According to HSE06@PBE, a 2D form of GeTe has an E_vac − E_CBM of 3.23 eV.
At the PBE level, a sheet of HfSnS2Se2 (+3% biaxial strain in its plane) (remark: doubtful) shows an E_vac − E_CBM of 6.05 eV.
At the r2SCAN level, a 2D form of ordered Ge0.5Sn0.5SSe shows an E_vac − E_CBM of 5.61 eV.
At the r²SCAN+D3(BJ) level, a 2D form of InS shows an E_vac − E_CBM of 4.29 eV.
According to PBEsol, a 2D form of BiSbSeTe2 (uniaxial ΔL/L_0 = +3.2% along the in-plane direction orthogonal to a shortest lattice vector) has an E_vac − E_CBM of 4.87 eV.
According to r²SCAN+rVV10, a 2D form of ordered GeS0.5Se0.5 has an E_vac − E_CBM of 3.20 eV.
At the PBE+D3(BJ) level, a sheet of BiSb5Te9 (+2% uniaxial strain along a shortest lattice vector) shows an E_vac − E_CBM of 4.53 eV.
At the PBEsol level, a 2D form of CdPSe3 shows an E_vac − E_CBM of 4.18 eV.
At the PBE level, a 2D form of WSSe (remark: doubtful) shows an E_vac − E_CBM of 4.06 eV.
According to PBE0@PBE, a sheet of HfZrSn4S12 (+1% uniaxial strain along a shortest lattice vector) has an E_vac − E_CBM of 5.02 eV.
According to r2SCAN, a 2D form of CrCl3 (lattice parameters set to CrBr3 values) has an E_vac − E_CBM of 5.50 eV.
According to PBE, a 2D form of Hf3S4Se2 (ε_yy = +1%, other strain components zero, y in-plane and ⊥ shortest lattice vector) has an E_vac − E_CBM of 5.00 eV.
According to LDA, a 2D form of ordered MoS1.5Se0.5 (remark: doubtful) has an E_vac − E_CBM of 4.09 eV.
According to WC, a sheet of MoSe2 has an E_vac − E_CBM of 3.78 eV.
According to HSE06, a sheet of RbF (on the lattice of CsF) has an E_vac − E_CBM of 0.89 eV.
At the r²SCAN+D3(BJ)-ATM level, a 2D form of MoSTe (remark: doubtful) shows an E_vac − E_CBM of 5.28 eV.